Simulation summary

transition-state theory on rev-vdW-DF2//r2SCAN+rVV10 run on bare Ru(0001), reaction C3H7O* → C3H6 + O* + H* at a full inhibitor layer of isopropanol (bound by iPrOH → C3H7O* + ½ H2; 3.8 per nm²), 1.57 nm² cell (remark: r2SCAN+rVV10 missed its lab check on layers' densities and losses; the saddle may be that of another motion; with estimated vibrations) finished: log10 of the forward rate coefficient in s⁻¹ at 250 °C = 4.2
transition-state theory on optB88-vdW//r2SCAN+rVV10 run on bare TiN(100), reaction C4H9S* → C4H9* + S* at a full inhibitor layer of butanethiol (bound by BuSH → C4H9S* + ½ H2; 5.6 per nm²), 1.78 nm² cell (remark: r2SCAN+rVV10 missed its lab check on layers' densities and losses) finished: log10 of the forward rate coefficient in s⁻¹ at 250 °C = -9.1
transition-state theory on HSE06-D3(BJ)//r2SCAN+rVV10 run on amorphous InGaZnO4 film surface with an areal OH density of 6.9/nm², reaction C4H9S* → C4H8 + S* + H* at a full inhibitor layer of butanethiol (bound by BuSH + OH* → C4H9S* + H2O; 5.2 per nm²), simulation cell cross-section 1.16 nm² (remark: r2SCAN+rVV10 missed its lab check on layers' densities and losses; one patch of a glass that a learned potential made; other bonds change too; the slab has a lower form; with estimated vibrations) finished: log10 of the forward rate coefficient in s⁻¹ at 250 °C = -7.1
transition-state theory on ωB97M-V//r2SCAN+rVV10 run on amorphous Al2O3 film surface with an areal OH density of 7.2/nm², reaction C6H4N3* + H* → benzotriazole at a full inhibitor layer of benzotriazole (bound by benzotriazole + OH* → C6H4N3* + H2O; 3.6 per nm²), simulation cell cross-section 1.11 nm² (remark: r2SCAN+rVV10 missed its lab check on layers' densities and losses; one patch of a glass that a learned potential made; other bonds change too; the slab has a lower form) finished: log10 of the forward rate coefficient in s⁻¹ at 250 °C = 12.5, log10(k_−1/s⁻¹) for the reverse step at 250 °C = 10.6, Ea for desorption of the gaseous product (Arrhenius, 250 °C) = 1.67 eV, base-10 logarithm of the product desorption rate constant in s⁻¹ at 250 °C = 1.6